MACE-MPA-0 (machine-learned potential) predicts that La2CdZnSb2O2 (P-4m2) has a B_0 of 65 GPa.

SevenNet-0 (machine-learned potential) predicts that monoclinic Hf3Zr2Co2 (C2/m, #12) has a B_0 of 112 GPa.

SevenNet-l3i5 (machine-learned potential) gives tetragonal Cs4KCuO2Te (P4/mmm, #123) (in the Cs4KCuO2Se lattice) a B_0 of 20 GPa.

PBEsol gives cubic DyCuPb (F-43m, #216) a B_0 of 66 GPa.

PBEsol gives orthorhombic MnRhNiAl (Pmmm, #47) a B_0 of 191 GPa.

r²SCAN predicts that orthorhombic CrMn2AlB4 (Pmmm, #47) has a B_0 of 270 GPa.

MACE-MPA-0 (machine-learned potential) predicts that orthorhombic Hf2Ir3Ni3 (Pmmm, #47) has a B_0 of 221 GPa.

r²SCAN predicts that CdHg4Se5 (I-4) has a B_0 of 50 GPa.

MACE-MPA-0 (machine-learned potential) predicts that rhombohedral In6GaP2Sb5 (R3m, #160) has a B_0 of 45 GPa.

PBEsol gives tetragonal Ba2ZrO2Se2 (I4/mmm, #139) a B_0 of 73 GPa.

MACE-MPA-0 (machine-learned potential) predicts that Ir2Ni4Al2C (P4/mmm) has a B_0 of 215 GPa.

PBEsol gives tetragonal ZnY2SiN4 (I-42m, #121) a B_0 of 133 GPa.

PBEsol gives TlSe-type thallium indium sulfide a B_0 of 33 GPa.

MACE-MPA-0 (machine-learned potential) predicts that orthorhombic Ta5CrMn6 (Immm, #71) has a B_0 of 247 GPa.

PBEsol gives TaPd2Ni (I4/mmm) a B_0 of 242 GPa.

MACE-MPA-0 (machine-learned potential) predicts that monoclinic Sr2CoN2O8 (C2/m, #12) has a B_0 of 58 GPa.